Calculated properties

## tetragonal HgCu2SiS4 (No. 121), temperature: 600, bands: hse06, doping: 21
Boltzmann transport at a constant relaxation time (r2SCAN's bands fitted to HSE06's, with spin-orbit coupling) results
peak thermoelectric power factor (PF) for electrons at 600 K with a constant relaxation time of 10 fs: 5.4 μW/(cm K²)
peak thermoelectric power factor (PF) for electrons along the most favorable axis at 600 K with a constant relaxation time of 10 fs: 6.7 μW/(cm K²)
n-type PF_best/PF_worst at 600 K and the optimal doping for the best axis: 2.3
Seebeck coefficient at 600 K and a hole concentration of 10²¹ cm⁻³ in the constant relaxation time approximation: 181 μV K⁻¹
hole conductivity effective mass at p = 10²¹ cm⁻³ and 600 K: 1.25 m0
complexity factor Nv*K* for p-type doping of 10²¹ carriers/cm³ at 600 K: 5.8

## Sr3PbTe4 (R-3m), temperature: 600, bands: hse06, doping: 21
Boltzmann transport at a constant relaxation time (r2SCAN's bands fitted to HSE06's, with spin-orbit coupling) results
peak thermoelectric power factor (PF) for electrons at 600 K with a constant relaxation time of 10 fs: 6.2 μW/(cm K²)
peak thermoelectric power factor (PF) for electrons along the most favorable axis at 600 K with a constant relaxation time of 10 fs: 9.2 μW/(cm K²)
n-type PF_best/PF_worst at 600 K and the optimal doping for the best axis: 303.6
Seebeck coefficient at 600 K and a hole concentration of 10²¹ cm⁻³ in the constant relaxation time approximation: 58 μV K⁻¹
hole conductivity effective mass at p = 10²¹ cm⁻³ and 600 K: 1.84 m0
complexity factor Nv*K* for p-type doping of 10²¹ carriers/cm³ at 600 K: 0.4